Within harmonic transition-state theory on rev-vdW-DF2, the reaction HfH(cyclo[CCHCHCHCH])(NH)Cl* → HfH(cyclo[CCHCHCHCH])(NH)* + Cl* on Hf/N-terminated HfN(100) (remark: this method missed its lab check on barriers) is found to have a log10 of the forward rate constant in s⁻¹ (200 °C) of 8.2, a log10 of the forward rate constant in s⁻¹ (300 °C) of 8.9, a log10 of the forward rate constant in s⁻¹ (400 °C) of 9.4 and a log10 of the backward rate constant in s⁻¹ (300 °C, per site at unit coverages) of 8.7.
a free-standing (101) slab of monoclinic (P21/c) HfO$_{2}$ with 8 cation layers (with 3 H2O taken up on each face per 41 Å² cell) was studied in r²SCAN+rVV10 (remark: not checked against measurements; rough), where its energy of a triplet state above the singlet equals 5.1 eV.
Within PBEsol + transition-state theory with r²SCAN vibrations, MoSi2 in I4/mmm (stoichiometric crystal) (remark: the same calculation in r2SCAN missed its lab check on diffusion in compounds; may not be converged with the cell's size; a lower path may exist) is found to have a Arrhenius activation energy at 300 °C of the net-transport (not tracer) diffusivity of Si (along c) of 3.54 eV, a log10 of the net-transport (not tracer) diffusivity of Si in cm²/s at 100 °C (along c) of -48.3, a log10 of the net-transport (not tracer) diffusivity of Si in cm²/s at 300 °C (along c) of -31.6 and a log10 of the net-transport (not tracer) diffusivity of Si in cm²/s at 400 °C (along c) of -27.0.
Within ωB97M-V//ωB97X-D3(BJ), the oxidative addition reaction CoH(PF$_{3}$)$_{3}$ + H$_{2}$ → CoH$_{3}$(PF$_{3}$)$_{3}$ in the gas phase is found to have a Eckart tunneling factor at the highest transition state (100 °C) of 1, a Eckart tunneling factor at the highest transition state (200 °C) of 1, a Eckart tunneling factor at the highest transition state (300 °C) of 1 and a Eckart tunneling factor at the highest transition state (400 °C) of 1.